Computed values

[r²SCAN+rVV10] GaBr2 (space group C2/m, No. 12): lattice parameter a = 9.758 Å, lattice parameter c = 5.240 Å, theoretical density = 4.051 g/cc, average nearest-neighbor distance = 2.367 Å, β (conventional cell) = 102.2 degrees, shortest Br–neighbor distance in the first coordination shell = 2.310 Å [experimental value: GaBr2 (phase not stated): density = 3.46 g/cm³]
[r²SCAN+rVV10] V4Cu5O12 (space group C2/c): electronic density of states near the Fermi level (within about 0.4 eV) = 0.335 states/eV per atom, electron spin polarization in an energy window around EF = -18.71 %, highest spin moment of any atom = 0.909 μB
[HSE] C10H8Br2F2N2Pt (space group P-1, No. 2), at 0.5 GPa: calculated min. direct gap = 3.445 eV
[HLE16] TeAsI (space group P21/m): hole effective mass (harmonic mean over directions) = 1.675 m0
[HSE] NbPdSi (space group Pnma, No. 62): electronic density of states near the Fermi level (within about 0.4 eV) = 0.421 states/eV per atom
[PBEsol+SOC] Y8Pd (space group P-62m): electronic density of states near the Fermi level (within about 0.2 eV) = 1.276 states/eV per atom
[EAM (force field)] Mo8Ni (space group I4/mmm, No. 139): isotropic shear modulus μ (Hill approximation) = 111.5 GPa, Young's modulus (Voigt–Reuss–Hill average) = 287.9 GPa, elastic stiffness coefficient c11 = 374.3 GPa, elastic stiffness coefficient c12 = 152.3 GPa, elastic stiffness coefficient c13 = 150.4 GPa, elastic stiffness coefficient c33 = 408.9 GPa
[GGA-PBEsol] tetragonal perovskite KNbO3, shear strain of +3.6% between the [110] and [001] directions: calculated min. direct gap = 2.805 eV
[rev-vdW-DF2] ordered GeSe0.5Te0.5 (space group P2_1/m, No. 11), shear strain of +2.25% between the [100] and [010] directions (remark: doubtful: the gap is so narrow that the bands may be crossed or inverted): calculated energy gap = 0.14 eV
[GGA-PBEsol] KSbF6 (space group Fm-3m, No. 225) (remark: without LO-TO splitting): highest-frequency Γ mode without LO–TO splitting = 642 cm^-1
[PET-OMat-S (machine-learned potential)] V2CoAl (space group Immm, No. 71): lowest zone-center optical phonon frequency (negative if imaginary) = 185.1 cm^-1
[HSE] wolframite-type GaTaO4, +3% isotropic strain within the (001) plane: calculated min. direct gap = 5.284 eV, E_strain = 20.32 meV/atom, ⟨σ∥⟩ (tension positive) = 9.543 GPa
[r²SCAN] TaO2 (space group I4_1/a, No. 88), shear strain of +3% between the [110] and [001] directions: lowest zone-center optical phonon frequency (negative if imaginary) = 54.57 cm^-1
[HSE] HgMg4Se2Te3 (space group R3m), +1.6% uniaxial strain along [11-20]: average electron effective mass = 0.15 m0
[LDA+SOC] tetragonal rutile VO2, shear strain of +4.5% between the [001] and [100] directions: electronic density of states near the Fermi level (within about 0.2 eV) = 0.671 states/eV per atom, highest spin moment of any atom = 0.889 μB, maximum on-site orbital magnetic moment (absolute value) = 0.019 μB
[r²SCAN] Pd2Pt2Ni7 (space group C2/m, No. 12) (remark: doubtful: it includes the strain energy of another functional's geometry): E_form = -0.03 eV per atom
[PBEsol+DMFT] Zr2CrWTa4C8 (space group P-1), -3% biaxial strain in the (001) plane: long-time d-shell moment in the paramagnet (maximum over sites) = 1.205 μB, maximum instantaneous local moment of a d shell = 2.223 μB, mass enhancement m*/m = 1.752
[r²SCAN+rVV10] BiAs2InSe2Te4 (space group Pm, No. 6), -1.5% isotropic strain within the (001) plane: longest Bi bond length in the first coordination shell = 3.166 Å, strain component in the direction normal to (001) = 1.558 %
[MS0] SrC4O4 (space group I4_1/amd, No. 141) (remark: doubtful: it includes the strain energy of another functional's geometry): E_form = -1.24 eV per atom
[r²SCAN] SrPd2Pb2 (space group P4/nmm): average volume per atom = 25.1 Å3/atom
[r²SCAN] Ba2NiO2F2 (space group I4/mmm, No. 139): electronic density of states near the Fermi level (within about 0.2 eV) = 0.272 states/eV per atom, electron spin polarization in an energy window around EF = -67.40 %, highest spin moment of any atom = 1.055 μB
[HSE] MnFe8Ni3 (space group Pmmm, No. 47), fixed MnFe8Pd3 cell: electronic density of states near the Fermi level (within about 0.4 eV) = 0.263 states/eV per atom, electron spin polarization in an energy window around EF = -6.09 %, highest spin moment of any atom = 4.178 μB
[r²SCAN] Ag12NiIn3 (space group P4/mmm, No. 123), -1.2% axial strain in the [001] direction: average volume per atom = 17.6 Å3/atom
[HSE] BaHfPd2Sb2 (space group P-3m1) (remark: doubtful: it includes the strain energy of another functional's geometry): E_form = -1.05 eV per atom